{"compound": "Ti(NH)Cl₂* → TiCl₂* + NH* on N/Ti-terminated TiN(100)", "method": "rev-vdW-DF2", "remark": "the barrier may be too low, as DFT didn't follow the whole path", "dTS(Ti-N), breaking bond [angstrom]": 3.30, "TS imaginary mode frequency with a frozen slab (absolute value) [cm⁻¹]": 70, "net adsorbate charge at the transition state from Bader analysis [e]": -0.93, "zero-point energy correction to the forward activation energy [eV]": -0.01}